adsorbed Hf(CH3NCH2) on Hf/N-terminated HfN(100) by rev-vdW-DF2 (remark: the program warned about an electronic state) -> hafnium–nitrogen bond length in the adsorbate 2.18 Å, carbon–nitrogen bond length in the adsorbate 1.46 Å